DFT results

r2SCAN+U predicts that LiTiVO4 in Cmc21 has a maximum on-site magnetic moment of 1.47 Bohr magnetons, a magnetization of 0.00 T and a ferromagnetic stabilization energy relative to the lowest competing magnetic order of -1 meV per magnetic atom.